Simulation summary

Task: estimate the DD-PBE0 on HSE06 geometries result for a N_i center in zinc oxide (ZnO) (charge 0, spin 1/2, about Cs symmetry, nucleus: Zn with 1 N at 1.94 Å and 3 O at 1.97 to 1.99 Å, 1.94 Å from the atom with the most spin) (remark: the isotropic part lacks core polarization).
Answer: isotropic ⁶⁷Zn hyperfine coupling a -26.5 MHz and axial ⁶⁷Zn hyperfine coupling b (A∥ = a + 2b) -1.77 MHz